Simulation summary

PBEsol gives CsRbH4N2 in Pm (-3% biaxial strain in the (001) plane) a static ε_r of 16.
PBEsol predicts that B₄As₃P in No. 8 has a static ε_r of 10.
r2SCAN predicts that Al₅N₂P₂As in No. 44 has a static ε_r of 11.
r2SCAN+D4 gives CaHP in No. 62 (remark: doubtful) a static ε_r of 13.
r2SCAN predicts that pyrite-type SiN₂ (+0.5% uniaxial strain along [110]) has a static ε_r of 11.
PBEsol gives KBaSF in No. 129 a static ε_r of 15.
PBEsol predicts that Al₂SSe₂ in No. 9 has a static ε_r of 10.
r2SCAN gives Y₄N₂O₃ in No. 12 a static ε_r of 19.
PBEsol predicts that Cs₂TiF₄Cl₂ in No. 12 (+1.6% biaxial strain in the (001) plane, other dimensions held) has a static ε_r of 6.
r2SCAN predicts that half-Heusler NbRuSb has a static ε_r of 35.
r2SCAN gives ZnSe (at 2 GPa) a static ε_r of 9. Experiment gives ZnSe (F-43m) at ambient pressure a static permittivity of 9.2 (300 K).
PBEsol predicts that Mg₂TiO₄ in No. 164 (+4.5% shear strain between [1-100] and [0001]) has a static ε_r of 10. Experimentally, unstrained Mg2TiO4 (spinel, Fd-3m) has a static permittivity of 14.51 (ceramic, at microwave frequency).
r2SCAN gives MgCdZn₂TeSe₃ in No. 8 (+2.25% shear strain between [010] and [001]) a static ε_r of 9.
r2SCAN+D3(BJ) predicts that AsSe₃S₂F in No. 1 has a static ε_r of 7.
r2SCAN gives PbCO₂Cl in No. 12 (+1% biaxial strain in the (010) plane) a static ε_r of 31.
r2SCAN predicts that HgMg₄S₅ in No. 119 has a static ε_r of 9.
r2SCAN gives KRbSrZn₂Se₄ in No. 8 a static ε_r of 10.
PBEsol gives Ba₂SbAsO₆ in No. 225 a static ε_r of 134.
r2SCAN gives CsAgOsO4 in I-4 (on the lattice of CsNaOsO4) (remark: doubtful) a static ε_r of 7.
PBEsol predicts that Cs₂HfCl₄Br₂ in No. 12 (+1% biaxial strain in the (100) plane) has a static ε_r of 8.
PBEsol gives HgZn₂S₃ in No. 5 a static ε_r of 17.
PBEsol predicts that Cs₂SrPb₂Se₄ in No. 12 (remark: doubtful) has a static ε_r of 12.
PBEsol predicts that CsGaPH in No. 156 has a static ε_r of 12.
PBEsol predicts that Rb2TeS2F4 in C2/m has a static ε_r of 7.
r2SCAN predicts that AcSBr in No. 129 (-2.4% uniaxial strain along [001]) has a static ε_r of 12.
PBEsol predicts that rhombohedral LaAlO₃ in No. 167 (-4.5% biaxial strain in the (0001) plane, other dimensions held) has a static ε_r of 22. Experiment gives unstrained LaAlO3 (rhombohedral perovskite, R-3c) a static permittivity of 23.4 (ceramic, 298 K, microwave frequency).
r2SCAN predicts that Rb2CdF2I2 in I4/mmm (-0.5% biaxial strain in the (001) plane) has a static ε_r of 7.
PBEsol predicts that BaSiN₂ in No. 122 (+2.4% biaxial strain in the (110) plane) has a static ε_r of 30.
r2SCAN predicts that Ba₂CaZn₃O₃S₃ in No. 146 has a static ε_r of 12.
PBEsol gives NaYO₂ in No. 194 (+2% uniaxial strain along [11-20]) a static ε_r of 16.
PBEsol predicts that RbMgAgTe₂ in No. 119 (+0.5% uniaxial strain along [001]) has a static ε_r of 12.
PBEsol predicts that SrMgO2 in P4/nmm (on the lattice of BaMgO2) has a static ε_r of 70.